| Formula | Symmetry | Case | Theory | Remark | Surface energy [J/m2] |
|---|---|---|---|---|---|
| Heusler SnTiRu2 | - | (331)-oriented surface | r²SCAN+rVV10 | - | 2.79 |
| BaTiO3 | Amm2 | (111) surface | r²SCAN+rVV10 | may be polar | 1.57 |
| cubic TlPdCa2 | Fm-3m, #225 | (331)-oriented surface | r²SCAN | - | 0.67 |
| rhombohedral Al2Sc2ZnO7 | R3m, #160 | (10-14)-oriented surface | r²SCAN | - | 1.44 |